DFT results

r2SCAN predicts that fluorine trapped by the boron vacancy in hafnium diboride (HfB2) (P6/mmm) (3 Hf and 4 B around the fluorine atom) has a shortest fluorine-hafnium distance of 2.01 Å, a shortest fluorine-boron distance of 2.34 Å and a F–vacancy distance (vacancy on the nearest ideal B site) of 1.11 Å.